First-principles data

Ru2Si (Pnma, #62); RPBE (remark: not checked against measurements); electron-phonon coupling strength λ: 0.438; electron–phonon transport coupling parameter λtr for current along a: 0.430; λtr (∥ b): 0.444; transport electron-phonon coupling strength λtr for current along c: 0.446; Allen-Dynes logarithmic average phonon frequency: 18.3 meV
HfMo2 (Fd-3m, #227); RPBE (remark: not checked against measurements); electron-phonon coupling strength λ: 0.271; transport EPC constant λtr: 0.277; Allen-Dynes logarithmic average phonon frequency: 17.8 meV
V3B4 (Immm, #71); RPBE (remark: not checked against measurements); electron-phonon coupling strength λ: 0.267; electron–phonon transport coupling parameter λtr for current along a: 0.267; λtr (∥ b): 0.282; transport electron-phonon coupling strength λtr for current along c: 0.285; Allen-Dynes logarithmic average phonon frequency: 41.3 meV
CaZn5 (P6/mmm, #191); DFT-r2SCAN (remark: not checked against measurements); electron-phonon coupling strength λ: 0.437; electron–phonon transport coupling parameter λtr for current along a: 0.443; transport electron-phonon coupling strength λtr for current along c: 0.382; Allen-Dynes logarithmic average phonon frequency: 12.9 meV
fcc Cu; DFT-r2SCAN (remark: not checked against measurements); electron-phonon coupling strength λ: 0.126; transport EPC constant λtr: 0.130; Allen-Dynes logarithmic average phonon frequency: 18.7 meV; vs experimental value: electron–phonon coupling constant 0.08 (femtosecond pump-probe reflectivity)
CsCl-type LuPd; r2SCAN with spin–orbit coupling (remark: not checked against measurements); electron-phonon coupling strength λ: 0.294; transport EPC constant λtr: 0.362; Allen-Dynes logarithmic average phonon frequency: 9.16 meV
Li2PtGa (F-43m, #216); r2SCAN with spin–orbit coupling (remark: not checked against measurements); electron-phonon coupling strength λ: 0.425; transport EPC constant λtr: 0.434; Allen-Dynes logarithmic average phonon frequency: 13.3 meV
ZrAu3 (Pmmn), with the a axis shorter than b; r2SCAN with spin–orbit coupling (remark: not checked against measurements); electron-phonon coupling strength λ: 0.509; electron–phonon transport coupling parameter λtr for current along a: 0.494; λtr (∥ b): 0.563; transport electron-phonon coupling strength λtr for current along c: 0.568; Allen-Dynes logarithmic average phonon frequency: 8.69 meV
beta-PdCu; RPBE (remark: not checked against measurements); electron-phonon coupling strength λ: 0.102; transport EPC constant λtr: 0.153; Allen-Dynes logarithmic average phonon frequency: 11.8 meV
ScRu2 (P63/mmc, #194); r2SCAN with spin–orbit coupling (remark: not checked against measurements); electron-phonon coupling strength λ: 1.01; electron–phonon transport coupling parameter λtr for current along a: 0.932; transport electron-phonon coupling strength λtr for current along c: 0.965; Allen-Dynes logarithmic average phonon frequency: 15.1 meV
Heusler Rh2CuSn (Fm-3m); r2SCAN with spin–orbit coupling (remark: not checked against measurements); electron-phonon coupling strength λ: 0.104; transport EPC constant λtr: 0.111; Allen-Dynes logarithmic average phonon frequency: 13.0 meV
MgAg2Cd (Fm-3m, #225); r2SCAN with spin–orbit coupling (remark: not checked against measurements); electron-phonon coupling strength λ: 0.290; transport EPC constant λtr: 0.297; Allen-Dynes logarithmic average phonon frequency: 9.41 meV